compound	symmetry	system	functional	remark	result	expt.
TaW3S2Se6	No. 6	neutral tungsten-on-selenium antisite defect (site 5 of 6), 24-atom host supercell	HSE06 hybrid DFT	-	N(E) within ~0.4 eV of EF 0.321 states/eV per atom	-
Sr3RhN3	No. 176	neutral strontium self-interstitial, 28-atom host supercell	HSE06 hybrid DFT	-	N(E) within ~0.4 eV of EF 0.240 states/eV per atom	-
AgZn5	No. 189	neutral zinc-on-silver antisite defect, 36-atom host supercell	r2SCAN+rVV10	doubtful	N(E) within ~0.4 eV of EF 0.192 states/eV per atom	-
alpha-Ta2C	P-3m1	-	HSE06 hybrid DFT	-	N(E) within ~0.4 eV of EF 0.181 states/eV per atom	-
palladium trifluoride	No. 150	copper incorporated on the palladium sublattice (site 1 of 2), 1 out of 9	r2SCAN meta-GGA	-	N(E) within ~0.4 eV of EF 0.217 states/eV per atom; spin polarization around the Fermi energy -81.56 %	-
Y6ZnSe5	No. 12	neutral selenium vacancy (site 3 of 3), 36-atom host supercell	r2SCAN meta-GGA	-	N(E) within ~0.4 eV of EF 0.381 states/eV per atom	-
Pt2SnBi	No. 187	-	HSE06 hybrid DFT	-	N(E) within ~0.4 eV of EF 0.353 states/eV per atom	-
Ru4Al3B2	No. 123	neutral carbon in an interstitial position, 36-atom host supercell	HSE06 hybrid DFT	-	N(E) within ~0.4 eV of EF 0.146 states/eV per atom	-
Fe2PtPdSi2	No. 99	manganese incorporated on the iron sublattice, 1 out of 8	r2SCAN meta-GGA	-	N(E) within ~0.4 eV of EF 0.520 states/eV per atom; spin polarization around the Fermi energy -63.97 %; total spin magnetic moment of the cell 16.62 Bohr magnetons; largest single-site spin moment (m_max) 2.882 Bohr magnetons	-
NbW3MoC5	No. 156	-	LAK	-	N(E) within ~0.4 eV of EF 0.281 states/eV per atom	-
Au3Ag2Sn2	C2/m	-	HSE06 hybrid DFT	-	N(E) within ~0.4 eV of EF 0.264 states/eV per atom	-
Ti2Ga	No. 139	-	GGA-PBEsol	-	N(E) within ~0.4 eV of EF 0.856 states/eV per atom	-
InGa2Te4	No. 82	neutral tellurium vacancy, 35-atom host supercell	GGA-PBEsol	-	N(E) within ~0.4 eV of EF 0.237 states/eV per atom	-
V5B2Ge	No. 69	zinc incorporated on the germanium sublattice, 1 out of 4	GGA-PBEsol	doubtful: it relaxed to a cell whose proportions differ from the given one's by over 8%	N(E) within ~0.4 eV of EF 0.555 states/eV per atom	-
Ti6PdIn	No. 200	gold incorporated on the palladium sublattice, 1 out of 4	r2SCAN-L	-	N(E) within ~0.4 eV of EF 1.243 states/eV per atom	-
MnCo2Sn	No. 225	-	r2SCAN+rVV10	-	N(E) within ~0.4 eV of EF 0.539 states/eV per atom; spin polarization around the Fermi energy 2.51 %; largest single-site spin moment (m_max) 3.439 Bohr magnetons	ordered moment 3.6 μB (L2_1, for Mn)
BaCaCuBiO5	No. 99	-	GAM	-	N(E) within ~0.4 eV of EF 0.222 states/eV per atom; largest single-site spin moment (m_max) 0.000 Bohr magnetons	-
La2Ni3P4	No. 115	cobalt incorporated on the nickel sublattice (site 3 of 3), 1 out of 12	DFT-LDA	-	N(E) within ~0.4 eV of EF 0.455 states/eV per atom	-
MgScAu4Zn2	No. 166	neutral gold-on-magnesium antisite defect, 32-atom host supercell	optB88-vdW	-	N(E) within ~0.4 eV of EF 0.364 states/eV per atom	-
Ba5As3	P63/mcm	-	GGA-PBEsol	-	N(E) within ~0.4 eV of EF 0.436 states/eV per atom	-
YSc2CBi	No. 10	germanium incorporated on the bismuth sublattice, 1 out of 6	GGA-PBEsol	-	N(E) within ~0.4 eV of EF 0.691 states/eV per atom	-
GaAl2N2As	No. 1	neutral aluminum vacancy (next to 1 N), 24-atom host supercell	HSE12s+SOC	-	N(E) within ~0.4 eV of EF 0.116 states/eV per atom	-
Sc4Sb2AsTe	No. 10	gallium incorporated on the scandium sublattice (next to 2 As, 3 Sb and 1 Te), 1 out of 16	r2SCAN meta-GGA	-	N(E) within ~0.4 eV of EF 0.271 states/eV per atom	-
Ni6CuIn5	No. 187	zinc incorporated on the indium sublattice (site 2 of 4), 1 out of 15	DFT-LDA	-	N(E) within ~0.4 eV of EF 0.588 states/eV per atom	-
Mg2Ni3B	No. 166	-	mBEEF	-	N(E) within ~0.4 eV of EF 0.418 states/eV per atom	-
Ir3S8	R-3	-	r2SCAN+SOC	-	N(E) within ~0.4 eV of EF 0.227 states/eV per atom	-
Heusler TiCo2Al	-	niobium incorporated on the aluminum sublattice, 1 out of 8	r2SCAN meta-GGA	-	N(E) within ~0.4 eV of EF 0.340 states/eV per atom; spin polarization around the Fermi energy 87.55 %; total spin magnetic moment of the cell 10 Bohr magnetons; largest single-site spin moment (m_max) 0.986 Bohr magnetons	-
Sc4AgZn2In	R-3m	Ga substituting for Zn, 1 in 8	HSE06 hybrid DFT	-	N(E) within ~0.4 eV of EF 0.533 states/eV per atom	-
RhPt4Al5	No. 83	neutral aluminum vacancy (14-fold site), 30-atom host supercell	HSE06 hybrid DFT	-	N(E) within ~0.4 eV of EF 0.351 states/eV per atom	-
Mn2CoGa	F-43m	V substituting for Co, 1 in 8	r2SCAN meta-GGA	doubtful: the average over energy may be far from the value at the Fermi level itself, and can even change the other way	N(E) within ~0.4 eV of EF 0.431 states/eV per atom; spin polarization around the Fermi energy 2.29 %	-
Mg5Ag4Cu	No. 123	indium incorporated on the silver sublattice (8-fold site), 1 out of 16	AM05	-	N(E) within ~0.4 eV of EF 0.285 states/eV per atom	-
CoAg2Al2	R3m	Ni substituting for Co, 1 in 7	GGA-PBEsol	-	N(E) within ~0.4 eV of EF 0.600 states/eV per atom; spin polarization around the Fermi energy -24.36 %; total spin magnetic moment of the cell 5.458 Bohr magnetons; largest single-site spin moment (m_max) 0.967 Bohr magnetons	-